Calculated properties

Within HSE06@PBE, a (010)-oriented surface of beta-sodium aluminum dioxide (7.1 Å slab) is found to have a calculated Eg^dir of 4.639 eV. FeCoP (P-62m) was studied in revPBE (remark: doubtful: the average over energy may be far from the value at the Fermi level itself, and can even change the other way), where its density of electronic states g(E) within roughly 0.4 eV on either side of the Fermi level equals 0.628 states/eV per atom and its DOS spin polarization near EF equals -52.25 %. A (11-20)-oriented surface of HCdOCl (P6₃mc) (5.5 Å slab) was studied in DFT-LDA, where its ionization energy equals 7.5 eV. A (11-20)-oriented surface of Ga₂Al₂N₃P (P3m1) (6.6 Å slab) was studied in DFT-LDA, where its calculated Eg^dir equals 1.198 eV. The neutral point defect v_{W} (next to 6 S) in WSSe (P-6m2) (calculated in a cell of 24 atoms) was studied in PBE0, where its net spin magnetisation per cell equals 0.000 Bohr magnetons and its largest atomic spin magnetic moment equals 0.000 Bohr magnetons. Within GGA-PBE, a neutral Zr vacancy in ZrN (P63/mmc) (36-atom cell) is found to have a density of electronic states g(E) within roughly 0.4 eV on either side of the Fermi level of 0.283 states/eV per atom. InGaAl₂O₆ (Cm) was studied in GGA-PBE, where its Voigt–Reuss–Hill shear modulus equals 64.50 GPa and its isotropic Young's modulus in the Voigt–Reuss–Hill (VRH) scheme equals 169.6 GPa. Within GGA-PBE, a neutral C vacancy (site 1 of 2) in Hf6ZrTiC2N6 (Pm) (32-atom cell, from the pure elements) is found to have a ΔEf of 2.0 eV. In the lab, bulk Ta2O5 (phase not stated) shows a band gap of 3.9 eV. Within PBE0@PBE, a (010)-oriented surface of tantalum(V) oxide (Ta₂O₅) (Cmmm) (19.7 Å slab) is found to have a calculated band gap of 3.5 eV. Within PET-OMat-S (machine-learned potential), the (001) surface of rock-salt LaP (Fm-3m) (15.1 Å film) is found to have a specific surface energy of 0.6 J m⁻². A neutral Si-on-C antisite (site 1 of 2) in SiC (P63mc) (under +3.6% of biaxial strain in the (0001) plane, 32-atom cell, Si-rich) was studied in PET-OMAD-S (machine-learned potential), where its ΔEf equals 2.7 eV. Within r2SCAN+rVV10, In3GaSe3S (Pm) is found to have an E_f of -0.7 eV/atom. Within r2SCAN+rVV10, a (110)-oriented surface of TiAu₄ (I4/m) (13.7 Å slab) (remark: doubtful: it includes the strain energy of another functional's geometry) is found to have a specific surface energy of 1.6 J m⁻². Within r²SCAN, In₄Ga₂As₅P (Cm) is found to have an average volume per atom of 26 Å³ per atom. Within SevenNet-l3i5 (machine-learned potential), the point defect Ni_{Co} in A15 V₃Co (1 of 8 replaced) is found to have a substitution energy of 0.1 eV. PdNiGe2 (Pmn21) was studied in AM05, where its density of electronic states g(E) within roughly 0.2 eV on either side of the Fermi level equals 0.262 states/eV per atom.